DFT results

## In₃N₂P (Cm)
MS2 results
volume: 18.6 Å³ per atom

## ZnGeN₂ (R3̄m)
DFT-PBE results
calculated band gap: 0.82 eV
experiment: ZnGeN2 (Pna21): band gap 3.4 eV (direct)